{"formula": "(010) YGe2NbO6 surface", "sg": "Amm2", "case": "film thickness 6.2 Å", "xc": "HISS", "theoretical smallest direct gap [eV]": 4.464}
{"formula": "(010) Ga2SSe2 surface", "sg": "Cm", "case": "film thickness 5.6 Å", "xc": "r2SCAN", "theoretical smallest direct gap [eV]": 2.130}
{"formula": "suredaite (PbSnS3)", "case": "(010) surface plane, film thickness 7.8 Å", "xc": "PBEsol", "theoretical smallest direct gap [eV]": 2.150, "observed": "bulk PbSnS3 (orthorhombic, Pnma): band gap 1.05 eV"}
{"formula": "(110) Rb2SiF6 surface", "sg": "Fm-3m", "case": "film thickness 11.9 Å", "xc": "HSE06@PBE", "theoretical smallest direct gap [eV]": 8.714}
{"formula": "mercury zinc sulfide Hg3ZnS4", "case": "(010)-oriented slab, around 8 Å in thickness, indices relative to the ordered structure's axes, outermost S exchanged for Te", "xc": "LDA", "theoretical smallest direct gap [eV]": 0.881}
{"formula": "SrHN", "sg": "Cmcm", "case": "(001) surface, 16.3 Å film", "xc": "HISS", "theoretical smallest direct gap [eV]": 2.792}
{"formula": "(001) BaCuBSe3 surface", "sg": "C2/m", "case": "film thickness 14.1 Å", "xc": "r2SCAN+D4+SOC", "theoretical smallest direct gap [eV]": 1.269}
{"formula": "In3P2As", "sg": "P63mc", "xc": "HSE06", "theoretical smallest direct gap [eV]": 1.082}
{"formula": "(100) CaHOF surface", "sg": "Pmn21", "case": "film thickness 8.8 Å", "xc": "PBEsol", "theoretical smallest direct gap [eV]": 4.104}
{"formula": "Sn3As2S6", "sg": "P-3", "xc": "HISS", "theoretical smallest direct gap [eV]": 1.582, "hole mass (harmonic mean over directions) [m_e]": 0.233}
{"formula": "Sr2Sb2Te", "case": "(101)-oriented slab, around 12 Å in thickness, indices relative to the ordered structure's axes, outermost Sb exchanged for Bi", "xc": "HSEsol+SOC", "theoretical smallest direct gap [eV]": 0.373}
{"formula": "rubidium silver oxide RbAgO2", "sg": "Cmcm", "case": "(100) surface plane, film thickness 9.3 Å", "xc": "HSE06", "theoretical smallest direct gap [eV]": 2.798}
{"formula": "(110) CaBiO2I surface", "sg": "Cmcm", "case": "film thickness 20.9 Å", "xc": "LDA", "theoretical smallest direct gap [eV]": 2.880}
{"formula": "cesium rubidium iodide Cs3Rb2I5", "sg": "C2/m", "case": "(100) surface plane, film thickness 7.6 Å", "xc": "GW (G₀W₀@r2SCAN)", "remark": "doubtful", "theoretical smallest direct gap [eV]": 5.680}
{"formula": "(101) GeSi2 surface", "sg": "I41/amd", "case": "H-terminated 15.2 Å slab", "xc": "HSE06", "theoretical smallest direct gap [eV]": 1.468}
{"formula": "potassium sodium copper telluride KNaCu2Te2", "sg": "P-3m1", "case": "(11-20) surface plane, film thickness 8.8 Å", "xc": "HSE06", "theoretical smallest direct gap [eV]": 2.419}